Task: estimate the r²SCAN result for an O atom (bonded to 2 In and 1 Ga; 2.63 Å from the defect) at an O vacancy (charge +2; the missing O was bonded to 2 In and 1 Ga; nearest metals Ga at 1.7 Å, In at 2.5 Å, In at 2.7 Å, Zn at 3.1 Å and In at 3.4 Å) in low-density amorphous structure of InGaZnO4 at 4.75 grams per cubic centimetre (remark: not checked against measurements; a learned potential made the glass; without the cell's charged background, about 0.2 eV higher per unit of positive charge; with the core hole its sign may differ).
Answer: initial-state O 1s binding-energy shift (relative to its element's mean in the defect-free film) 0.22 eV and initial-state O 1s binding-energy shift (relative to the same atom without the defect) 0.33 eV

Q: What does r²SCAN+rVV10 give for the etch step F2(g) → F (on a further Si and a further Si) + F (on a further Si), with the surface's Si-Si parted (the first reaction of F2 near the Si-O back bond of (*O)2(*SiF)SiF; O inserted in two of its back bonds) on Si(100)-(2×1):F with one F per dimer atom (in-plane cell area of 1.18 nm²) (remark: the saddle may be that of another motion)?
A: The zero-point correction to the activation barrier (from the adsorbed state) is -0.01 eV and the zero-point correction to the transition-state energy (relative to the separated reactants) is 0.01 eV.

Task: estimate the PW6B95-D3(BJ)//ωB97X-D3(BJ) result for the gas-phase protolysis Ir(EtCp)(cod) + HI → Ir(cod)I + EtCpH (EtCpH: 1-ethylcyclopentadiene, cod: 1,5-cyclooctadiene) (remark: the same calculation in ωB97M-V missed its lab check on activation energies; the saddle lies below the separated products).
Answer: activation enthalpy at 298 K (from separated reactants, singlet path) 55.5 kJ/mol

Task: estimate the HSE06 ΔSCF on r²SCAN+rVV10 geometries result for a surface O atom (bonded to H and Hf, and to Mo of the adsorbate; accepting an H bond from O; 0.1 Å above the adsorbate-free surface's top heavy atom) beside intact adsorbed MoO2Cl2 on hydroxylated (-111) surface of monoclinic HfO2 with 2.3 terminal and 2.3 bridging OH groups per nm² (coverage = 0.76/nm2) (remark: its lab check passed, but had no case like this).
Answer: core-level O 1s binding energy (from the vacuum level of the adsorbate-free surface, calibrated to one measured line) 536.83 eV and core-level O 1s binding-energy shift (relative to the substrate's own line) 1.64 eV

Task: estimate the PBEsol ΔSCF on r²SCAN+rVV10 geometries result for a surface N atom (bonded to 3 Al, and to Al of the adsorbate; 1.6 Å below the adsorbate-free surface's top heavy atom) beside the adsorbed product of the step N-H* + N-AlEt2* → (N)2AlEt* + C2H6 (earlier: AlEt3 monomer binds at N-H and loses Et as C2H6) on AlN(10-10), with one NH2 on each top Al and one H on each top N (coverage 1.08 per nm²) (remark: its lab check passed, but had no case like this; the product may have lower forms).
Answer: core-level N 1s binding energy (from the vacuum level of the adsorbate-free surface, calibrated to one measured line) 401.06 eV and core-level N 1s binding-energy shift (relative to the substrate's own line) 0.11 eV

Task: estimate the LAK result for HfMoSi in Pnma, no. 62 (structure optimized with r2SCAN, axes chosen so that c > a > b).
Answer: product ρλ of resistivity and mean free path (constant mean free path, along a) 21.5 ×10⁻¹⁶ Ω m², product ρλ of resistivity and mean free path (constant mean free path, along b) 26.1 ×10⁻¹⁶ Ω m², product ρλ of resistivity and mean free path (constant mean free path, along c) 22.6 ×10⁻¹⁶ Ω m² and product ρλ of resistivity and mean free path (constant mean free path, from the conductivity's mean over directions) 23.2 ×10⁻¹⁶ Ω m²

Q: What does B2GP-PLYP-D3(BJ)//ωB97X-D3(BJ) give for the gas-phase DEA channel SiH3(SH) + e⁻ → SiH3⁻ + SH (remark: not checked against measurements)?
A: The thermochemical threshold energy at 0 K is 2.41 eV.

Task: estimate the GGA-PBEsol result for HfRhGe in P-62m (r2SCAN structure).
Answer: ballistic conductance per area (across the (0001) plane) 0.462 ×10¹⁵ S/m², ballistic conductance per area (across the (10-10) plane) 0.353 ×10¹⁵ S/m², ballistic conductance per area (across the (11-20) plane) 0.360 ×10¹⁵ S/m² and ballistic conductance per area (across the (10-11) plane) 0.467 ×10¹⁵ S/m²